LaAu$_2$AgAl$_2$ in No. 164, $\mathrm{V_{Ag}}^{0}$ defect, 24 atoms/cell by HSE => density of electronic states g(E) within roughly 0.4 eV on either side of the Fermi level 0.430 states/eV per atom
Co7Ge2Si2 in P-6m2, neutral Co vacancy (next to 5 Co, 3 Ge and 3 Si), 33-atom cell by r²SCAN => density of electronic states g(E) within roughly 0.4 eV on either side of the Fermi level 0.715 states/eV per atom, spin polarization ratio near the Fermi energy -37.64 %, maximum atom-resolved spin moment 1.978 Bohr magnetons
ordered La$_7$In$_{0.5}$Al$_{0.5}$ in No. 123, $\mathrm{In_{i}}^{0}$ defect, 32 atoms/cell by r²SCAN => density of electronic states g(E) within roughly 0.4 eV on either side of the Fermi level 1.249 states/eV per atom
HfPtNi$_4$ in No. 216, $\mathrm{Au_{Pt}}$ defect, substituted fraction x = 1/4 by r²SCAN => density of electronic states g(E) within roughly 0.4 eV on either side of the Fermi level 0.956 states/eV per atom
fluorite-type CoSi2 in Fm-3m by HSEsol => density of electronic states g(E) within roughly 0.4 eV on either side of the Fermi level 0.213 states/eV per atom
La$_6$Sn$_2$NO in No. 225, $\mathrm{Al_{Sn}}$ defect, substituted fraction x = 1/8 by vdW-DF => density of electronic states g(E) within roughly 0.4 eV on either side of the Fermi level 0.762 states/eV per atom
Ta$_2$Se in No. 129, $\mathrm{B_{Se}}$ defect, substituted fraction x = 1/8 by r²SCAN => density of electronic states g(E) within roughly 0.4 eV on either side of the Fermi level 0.416 states/eV per atom
Ti$_7$Nb$_3$Ga$_3$Sb$_3$ in No. 189, $\mathrm{Ga_{Sb}}^{0}$ defect, 32 atoms/cell by GGA-PBEsol => density of electronic states g(E) within roughly 0.4 eV on either side of the Fermi level 0.861 states/eV per atom
Zn$_3$Ga$_2$Ge$_3$N$_8$ in No. 35, $\mathrm{Cd_{Ga}}$ defect (site 1 of 2), substituted fraction x = 1/4 by r2SCAN+SOC => density of electronic states g(E) within roughly 0.4 eV on either side of the Fermi level 0.100 states/eV per atom
Zr9Mo4O3 in P63/mmc by WC => density of electronic states g(E) within roughly 0.4 eV on either side of the Fermi level 0.708 states/eV per atom
TiNi$_4$Cu in No. 216, $\mathrm{Cu_{Ni}}^{0}$ defect, 24 atoms/cell by r²SCAN => density of electronic states g(E) within roughly 0.4 eV on either side of the Fermi level 0.669 states/eV per atom
Hf$_3$Pt$_4$Si$_4$ in No. 12, $\mathrm{As_{Si}}$ defect (next to 3 Hf and 6 Pt), substituted fraction x = 1/12 by HSE => density of electronic states g(E) within roughly 0.4 eV on either side of the Fermi level 0.233 states/eV per atom
Sc$_4$GeS$_2$ in No. 11, $\mathrm{Al_{Ge}}$ defect, substituted fraction x = 1/4 by HSE => density of electronic states g(E) within roughly 0.4 eV on either side of the Fermi level 0.465 states/eV per atom
Ta$_3$Cr in No. 123, $\mathrm{Ta_{Cr}}^{0}$ defect, 32 atoms/cell by r2SCAN+rVV10 => density of electronic states g(E) within roughly 0.4 eV on either side of the Fermi level 1.104 states/eV per atom
Y$_2$Co$_3$Ge in No. 166, $\mathrm{C_{i}}^{0}$ defect, 24 atoms/cell by GGA-PBEsol (remark: doubtful: the cells may be in different spin or electronic states, so their differences needn't come from the stated change) => density of electronic states g(E) within roughly 0.4 eV on either side of the Fermi level 0.922 states/eV per atom
SrPbAl2O6 in Fm-3m by WC => density of electronic states g(E) within roughly 0.4 eV on either side of the Fermi level 0.613 states/eV per atom
Y$_6$C$_2$N in No. 12, $\mathrm{V_{Y}}^{0}$ defect (next to 3 C), 36 atoms/cell by GGA-PBEsol (remark: doubtful: the average over energy may be far from the value at the Fermi level itself, and can even change the other way) => density of electronic states g(E) within roughly 0.4 eV on either side of the Fermi level 0.806 states/eV per atom
Mg2NbRh4In in P4/mmm, neutral In-on-Nb antisite, 32-atom cell by HSEsol => density of electronic states g(E) within roughly 0.4 eV on either side of the Fermi level 0.182 states/eV per atom
Hf2MnFeIr2Al2 in P-4m2, Zn substituting for Mn, 1 in 4 by GAM => density of electronic states g(E) within roughly 0.4 eV on either side of the Fermi level 0.850 states/eV per atom, spin polarization ratio near the Fermi energy -32.11 %, net spin magnetization integrated over the cell 16.56 Bohr magnetons, maximum atom-resolved spin moment 3.769 Bohr magnetons
Y$_4$PtAl$_3$ in No. 25, $\mathrm{Cu_{Pt}}$ defect, substituted fraction x = 1/4 by r²SCAN => density of electronic states g(E) within roughly 0.4 eV on either side of the Fermi level 0.775 states/eV per atom
Nb$_4$IrPd$_3$Si$_4$ in No. 6 by optB88-vdW => density of electronic states g(E) within roughly 0.4 eV on either side of the Fermi level 0.534 states/eV per atom
CaCu$_2$Zn$_3$ in No. 191, $\mathrm{V_{Zn}}^{0}$ defect, 36 atoms/cell by HSE => density of electronic states g(E) within roughly 0.4 eV on either side of the Fermi level 0.382 states/eV per atom
MoTaS$_4$ in No. 187, $\mathrm{P_{S}}$ defect (next to 3 Mo), substituted fraction x = 1/16 by r2SCAN-L => density of electronic states g(E) within roughly 0.4 eV on either side of the Fermi level 0.474 states/eV per atom
HfZr$_2$AlN in No. 63 by AM05 => density of electronic states g(E) within roughly 0.4 eV on either side of the Fermi level 0.583 states/eV per atom